Calculated properties

[GGA-PBEsol] In3S6Sc2Y (C2/m, monoclinic): atomic volume = 23 A^3/atom